orthorhombic Ta2NbWRu2 (#65), neutral Nb antisite on the Ru site, 24-atom supercell
functional: r²SCAN
average outward breathing displacement of the defect's nearest neighbours: 0.014 Å
max. displacement of host atoms: 0.045 Å